Crystal; Space group; Method; Result
C11H9N3O; P-1; r2SCAN+rVV10; "C 2p PDOS per atom integrated over occupied states 2.7; occupied C 2p band center relative to the valence band maximum -4.93 eV; H 1s PDOS per atom integrated over occupied states 0.7; occupied H 1s band center relative to the valence band maximum -5.98 eV; O 2p PDOS per atom integrated over occupied states 4.6; occupied O 2p band center relative to the valence band maximum -3.07 eV"
orthorhombic Cu3Zn4Ga; Pmma, #51; r2SCAN meta-GGA; "Ga 4p PDOS per atom integrated over occupied states 3.4; barycentre of the filled part of the Ga 4p band referenced to the Fermi energy -4.32 eV"
tetragonal Ti4ZnAl3; P4/mmm, #123; r2SCAN meta-GGA; "Ti 3d PDOS per atom integrated over occupied states 3.0; barycentre of the filled part of the Ti 3d band referenced to the Fermi energy -1.52 eV; Zn 3d PDOS per atom integrated over occupied states 9.9; barycentre of the filled part of the Zn 3d band referenced to the Fermi energy -7.31 eV; Al 3p PDOS per atom integrated over occupied states 2.5; barycentre of the filled part of the Al 3p band referenced to the Fermi energy -3.07 eV"
UO2(HSO4)2; P21/c; r2SCAN meta-GGA; "U 6d PDOS per atom integrated over occupied states 1.7; occupied U 6d band center relative to the valence band maximum -3.37 eV; U 5f PDOS per atom integrated over occupied states 2.6; occupied U 5f band center relative to the valence band maximum -1.29 eV; H 1s PDOS per atom integrated over occupied states 0.4; occupied H 1s band center relative to the valence band maximum -8.43 eV"
hexagonal V4GeC2S; P-6m2, #187; r2SCAN meta-GGA; "C 2p PDOS per atom integrated over occupied states 3.3; barycentre of the filled part of the C 2p band referenced to the Fermi energy -4.73 eV; S 3p PDOS per atom integrated over occupied states 4.5; barycentre of the filled part of the S 3p band referenced to the Fermi energy -5.92 eV"
Cs4Na3CeF12; Im-3m; r2SCAN meta-GGA; "Cs 5p PDOS per atom integrated over occupied states 5.9; barycentre of the filled part of the Cs 5p band referenced to the Fermi energy -5.27 eV; Ce 5d PDOS per atom integrated over occupied states 1.3; barycentre of the filled part of the Ce 5d band referenced to the Fermi energy -4.03 eV; Ce 4f PDOS per atom integrated over occupied states 0.8; barycentre of the filled part of the Ce 4f band referenced to the Fermi energy -2.82 eV"
monoclinic SrP4; P21/c, #14; r2SCAN+rVV10; "P 3p PDOS per atom integrated over occupied states 3.7; occupied P 3p band center relative to the valence band maximum -3.89 eV"
Zr; P63/mmc; r2SCAN meta-GGA; "Zr 4d PDOS per atom integrated over occupied states 3.1; barycentre of the filled part of the Zr 4d band referenced to the Fermi energy -1.45 eV"
tetragonal Y5CuTe4; I4/m, #87; r2SCAN+rVV10; "Y 4d PDOS per atom integrated over occupied states 2.2; barycentre of the filled part of the Y 4d band referenced to the Fermi energy -2.56 eV; Cu 3d PDOS per atom integrated over occupied states 9.6; barycentre of the filled part of the Cu 3d band referenced to the Fermi energy -3.16 eV; Te 5s PDOS per atom integrated over occupied states 1.6; barycentre of the filled part of the Te 5s band referenced to the Fermi energy -12.45 eV"
cubic LaIn7; Fm-3m, #225; r2SCAN meta-GGA; "La 5d PDOS per atom integrated over occupied states 2.5; barycentre of the filled part of the La 5d band referenced to the Fermi energy -2.15 eV; La 4f PDOS per atom integrated over occupied states 0.1; barycentre of the filled part of the La 4f band referenced to the Fermi energy -1.04 eV; In 5s PDOS per atom integrated over occupied states 1.3; barycentre of the filled part of the In 5s band referenced to the Fermi energy -4.72 eV"
monoclinic Cs3Rb2KH6; C2/m, #12; r2SCAN+rVV10; "Cs 5p PDOS per atom integrated over occupied states 6.0; occupied Cs 5p band center relative to the valence band maximum -8.42 eV; Rb 4p PDOS per atom integrated over occupied states 6.0; occupied Rb 4p band center relative to the valence band maximum -10.62 eV; K 3p PDOS per atom integrated over occupied states 6.0; occupied K 3p band center relative to the valence band maximum -13.32 eV"
orthorhombic U2PuO6; Immm, #71; r2SCAN+U; "Pu 5f PDOS per atom integrated over occupied states 4.8; occupied Pu 5f band center relative to the valence band maximum -2.53 eV; O 2p PDOS per atom integrated over occupied states 4.7; occupied O 2p band center relative to the valence band maximum -4.16 eV"
rhombohedral K2TlNiF6; R-3, #148; r2SCAN+U; "K 3p PDOS per atom integrated over occupied states 6.0; occupied K 3p band center relative to the valence band maximum -12.15 eV; Tl 6s PDOS per atom integrated over occupied states 1.2; occupied Tl 6s band center relative to the valence band maximum -3.79 eV; Tl 6p PDOS per atom integrated over occupied states 0.5; occupied Tl 6p band center relative to the valence band maximum -4.45 eV"
Ba2NiWO6; Fm-3m; r2SCAN+U; "Ba 5p PDOS per atom integrated over occupied states 5.9; occupied Ba 5p band center relative to the valence band maximum -10.13 eV; Ni 3d PDOS per atom integrated over occupied states 8.2; occupied Ni 3d band center relative to the valence band maximum -2.53 eV; W 5d PDOS per atom integrated over occupied states 3.1; occupied W 5d band center relative to the valence band maximum -3.86 eV"
Ca2Cu3Ga4Al; P-4m2; r2SCAN meta-GGA; "Cu 3d PDOS per atom integrated over occupied states 9.7; barycentre of the filled part of the Cu 3d band referenced to the Fermi energy -3.32 eV; Ga 4s PDOS per atom integrated over occupied states 1.3; barycentre of the filled part of the Ga 4s band referenced to the Fermi energy -6.38 eV; Ga 4p PDOS per atom integrated over occupied states 2.7; barycentre of the filled part of the Ga 4p band referenced to the Fermi energy -2.69 eV"
Y4RhAg3; P4/mmm; r2SCAN meta-GGA; "Y 4d PDOS per atom integrated over occupied states 2.1; barycentre of the filled part of the Y 4d band referenced to the Fermi energy -2.02 eV; Rh 4d PDOS per atom integrated over occupied states 8.4; barycentre of the filled part of the Rh 4d band referenced to the Fermi energy -2.36 eV; Ag 4d PDOS per atom integrated over occupied states 9.7; barycentre of the filled part of the Ag 4d band referenced to the Fermi energy -5.28 eV"